Within r²SCAN+rVV10, strontium platinum oxide (SrPtO₃) (space group P6₃/mmc) is found to have a mean atomic volume of 13.8 Å³ per atom.
Within rev-vdW-DF2, Ga₂B₄N₅P (space group P3m1) is found to have a mean atomic volume of 11.5 Å³ per atom.